Computed values

1. NdZnSbO (space group P4/nmm): r2SCAN meta-GGA density ρ 6.94 g/cm3, formation energy with respect to competing phases -47 meV per atom
2. NiSrSbH (space group Pnma): r2SCAN meta-GGA density ρ 6.00 g/cm3, formation energy with respect to competing phases 39 meV per atom, cohesive energy (E_coh) 3.43 eV per atom, N(EF) 0.38 per eV per atom